Simulation summary

Crystal & System & Method & Remark & Result \\
\hline
free-standing (110) slab of monoclinic (P21/c) Hf$_{0.5}$Zr$_{0.5}$O$_2$ with 8 cation layers & Hf and Zr planes interleaved one by one, 1×2 periodic cell, both faces bare & one-shot HSE06 on r²SCAN+rVV10 orbitals and geometries & this method missed its lab check; the k-mesh can miss a band edge & bulk-referenced ionization potential on the side with the higher vacuum level 6.89 eV; IP (bulk VBM, lower-vacuum-level side) 6.84 eV \\
isolated slab with 8 metal-atom layers built from bulk non-polar Pbcn HfO$_2$ in the (010) orientation & pristine surface, indexed using lattice parameters 4.9, 5.7 and 5.2 Å & r²SCAN+rVV10 & the same calculation in HSE06 missed its lab check; the k-mesh can miss a band edge & bulk-referenced ionization potential (average of the two surfaces) 7.81 eV \\
free-standing (010) slab of antipolar orthorhombic (Pbca) ZrO$_2$ with 6 cation layers & pristine surface, indexed using lattice parameters 10.1, 5.3 and 5.1 Å & one-shot HSE06 on r²SCAN+rVV10 orbitals and geometries & this method missed its lab check; the k-mesh can miss a band edge & bulk-referenced ionization potential (average of the two surfaces) 9.68 eV \\